Within r2SCAN, Sr3Pt2P3 (Cmcm) is found to have an ε′(633 nm) of 6.9 and an imaginary part of the dielectric function at 633 nm of 8.0.

Within r2SCAN, orthorhombic CuCoTi (Cmcm) is found to have an ε′(633 nm) of -0.18 and an imaginary part of the dielectric function at 633 nm of 28.

Within r2SCAN, Pt8GaAl2 (Immm) is found to have an ε′(633 nm) of -4.2 and an imaginary part of the dielectric function at 633 nm of 26.

Within r2SCAN, monoclinic AlZn2Pd8 (C2/m) is found to have an ε′(633 nm) of -8.4 and an imaginary part of the dielectric function at 633 nm of 21.

La2Au3Ga6 (P-62m) was studied in r2SCAN, where its ε′(633 nm) equals 1.1 and its imaginary part of the dielectric function at 633 nm equals 22.

hexagonal AlIr3Hf2 (P63/mmc) was studied in r2SCAN, where its ε′(633 nm) equals -1.8 and its imaginary part of the dielectric function at 633 nm equals 23.

BaMg2Sn2 (P4/nmm) was studied in r2SCAN, where its ε′(633 nm) equals 12 and its imaginary part of the dielectric function at 633 nm equals 22.

Within r2SCAN, hexagonal Zn6LaBa2 (P6/mmm) is found to have an ε′(633 nm) of -9.0 and an imaginary part of the dielectric function at 633 nm of 8.6.

tetragonal Cu2NiMg (I4/mmm) was studied in r2SCAN, where its ε′(633 nm) equals -6.5 and its imaginary part of the dielectric function at 633 nm equals 17.

orthorhombic In7Ni2La3 (Cmmm) was studied in r2SCAN, where its ε′(633 nm) equals -1.4 and its imaginary part of the dielectric function at 633 nm equals 17.

hexagonal Al2Au3Zr (P63/mmc) was studied in r2SCAN, where its ε′(633 nm) equals -2.7 and its imaginary part of the dielectric function at 633 nm equals 18.

Within r2SCAN, trigonal Ti2HfC3 (P-3m1) is found to have an ε′(633 nm) of 4.8 and an imaginary part of the dielectric function at 633 nm of 16.

Within r2SCAN, trigonal SnTiHfC (P-3m1) is found to have an ε′(633 nm) of 4.5 and an imaginary part of the dielectric function at 633 nm of 17.

hexagonal Zn3Sr2Ba2Si5 (P-6m2) was studied in r2SCAN, where its ε′(633 nm) equals 3.9 and its imaginary part of the dielectric function at 633 nm equals 13.

tetragonal Sn2Au2La (I4/mmm) was studied in r2SCAN, where its ε′(633 nm) equals -1.5 and its imaginary part of the dielectric function at 633 nm equals 21.

Within r2SCAN, hexagonal GaPtTa (P63/mmc) is found to have an ε′(633 nm) of -1.1 and an imaginary part of the dielectric function at 633 nm of 16.

Within r2SCAN, tetragonal Al8RhY2 (P4/mmm) is found to have an ε′(633 nm) of 3.6 and an imaginary part of the dielectric function at 633 nm of 25.

Within r2SCAN+rVV10, orthorhombic Bi3Cs2 (Fmmm) is found to have an ε′(633 nm) of 2.9 and an imaginary part of the dielectric function at 633 nm of 6.3.

Within r2SCAN, Sr2InSn (P21/m) is found to have an ε′(633 nm) of 6.4 and an imaginary part of the dielectric function at 633 nm of 18.

hexagonal CuLi2As (P63/mmc) was studied in r2SCAN, where its ε′(633 nm) equals 12 and its imaginary part of the dielectric function at 633 nm equals 4.9.

hexagonal Ni2ZrSrAs2 (P63/mmc) was studied in r2SCAN, where its ε′(633 nm) equals 3.5 and its imaginary part of the dielectric function at 633 nm equals 13.

tetragonal In6Ag2Ba (P4/mmm) was studied in r2SCAN, where its ε′(633 nm) equals -18 and its imaginary part of the dielectric function at 633 nm equals 23.

Within r2SCAN+rVV10, monoclinic Y4GeSb2Te (P2/m) is found to have an ε′(633 nm) of 7.5 and an imaginary part of the dielectric function at 633 nm of 12.

orthorhombic AuNb2Ta (Cmmm) was studied in r2SCAN, where its ε′(633 nm) equals -9.8 and its imaginary part of the dielectric function at 633 nm equals 22.